Computed values

Task: estimate the r²SCAN result for an O atom (bonded to 1 In, 1 Ga and 2 Zn at 1.89 to 2.13 Å) in a-InGaZnO<sub>4</sub> (low density, 4.75 g/cc) (undefected host, quenched structure no. 1) (remark: such values missed their lab check; a learned potential made the glass).
Answer: C_Q(¹⁷O) 3.17 MHz and asymmetry parameter of the nuclear quadrupole interaction 0.28

Task: estimate the HSE06 on r2SCAN geometries result for an O atom (bonded to 1 In, 1 Ga and 2 Zn; 3.76 Å from the defect) at an O vacancy (charge +2; the missing O was bonded to 1 Ga and 3 Zn; nearest metals Zn at 2.2 Å, Zn at 2.4 Å, Ga at 2.4 Å, Zn at 2.6 Å and Ga at 3.1 Å) in amorphous In-Ga-Zn oxide (In:Ga:Zn = 1:1:4) (remark: such values missed their lab check; a learned potential made the glass).
Answer: C_Q(¹⁷O) -2.27 MHz

Task: estimate the HSE06 on r2SCAN geometries result for an O atom (bonded to 2 In and 1 Ga at 1.84 to 2.13 Å) in a-In–Ga–Zn–O with cation ratio In:Ga:Zn = 4:2:3 (undefected host, quenched structure no. 2) (remark: such values missed their lab check; a learned potential made the glass).
Answer: C_Q(¹⁷O) 4.99 MHz

Q: What does r²SCAN give for an O atom (bonded to 4 In; 3.41 Å from the defect) at an O vacancy (charge 0; the missing O was bonded to 4 In; nearest metals In at 1.9 Å, In at 2.1 Å, In at 2.3 Å, In at 2.3 Å and In at 3.4 Å) in a-In–Ga–Zn–O with cation ratio In:Ga:Zn = 10:1:1 (remark: such values missed their lab check; a learned potential made the glass)?
A: The C_Q(¹⁷O) is 2.45 MHz and the asymmetry parameter of the nuclear quadrupole interaction is 0.86.

Task: estimate the r²SCAN result for an O atom (bonded to 2 In and 2 Ga; 3.61 Å from the defect) at interstitial H (charge -1; as a hydroxyl; nearest metals Ga at 2.3 Å, In at 2.6 Å, Ga at 2.7 Å, In at 3.0 Å and Ga at 3.5 Å) in indium gallium oxide (amorphous, 2 In per 1 Ga) (remark: such values missed their lab check; a learned potential made the glass; it may ionize in a larger cell; metals trap two of the electrons, and in HSE06 such forms are almost never as stable as charge +1; includes a lasting rearrangement of the glass).
Answer: C_Q(¹⁷O) -3.68 MHz and asymmetry parameter of the nuclear quadrupole interaction 0.13

Q: What does r2SCAN with semicore states give for an O atom (bonded to 2 In and 1 Zn at 1.90 to 2.15 Å) in a-In–Ga–Zn–O with cation ratio In:Ga:Zn = 2:1:1 (undefected host, quenched structure no. 2) (remark: such values missed their lab check; a learned potential made the glass)?
A: The C_Q(¹⁷O) is 2.53 MHz.

Q: What does LAK on r2SCAN geometries give for an O atom (bonded to 1 Ga and 2 Zn; 2.35 Å from the defect) at an O vacancy (charge 0; the missing O was bonded to 1 In and 2 Ga; nearest metals Ga at 1.4 Å, In at 1.7 Å, Ga at 2.9 Å, Zn at 3.3 Å and Ga at 3.4 Å) in a-In–Ga–Zn–O with cation ratio In:Ga:Zn = 1:2:1 (remark: such values missed their lab check; a learned potential made the glass)?
A: The C_Q(¹⁷O) is -3.05 MHz.

Task: estimate the r²SCAN result for an O atom (bonded to 1 In and 3 Zn at 1.95 to 2.28 Å) in indium zinc oxide (amorphous, 1 In per 3 Zn) (undefected host, quenched structure no. 4) (remark: such values missed their lab check; a learned potential made the glass).
Answer: C_Q(¹⁷O) 3.26 MHz and asymmetry parameter of the nuclear quadrupole interaction 0.79

Q: What does HSE06 on r2SCAN geometries give for an O atom (bonded to 1 Ga and 2 Zn; 3.08 Å from the defect) at an O vacancy holding one H (charge +1; as H on metal; the missing O was bonded to 1 In, 1 Ga and 2 Zn; nearest metals In at 2.0 Å, Zn at 2.3 Å, Zn at 2.4 Å, Ga at 2.7 Å and Zn at 3.5 Å) in amorphous In-Ga-Zn oxide (In:Ga:Zn = 1:1:2) (remark: such values missed their lab check; a learned potential made the glass; includes a lasting rearrangement of the glass)?
A: The C_Q(¹⁷O) is 5.27 MHz.

Q: What does LAK on r2SCAN geometries give for an O atom (bonded to 3 Ga and 1 Zn at 1.87 to 2.46 Å) in a-In–Ga–Zn–O with cation ratio In:Ga:Zn = 1:4:1 (undefected host, quenched structure no. 1) (remark: such values missed their lab check; a learned potential made the glass)?
A: The C_Q(¹⁷O) is 2.98 MHz.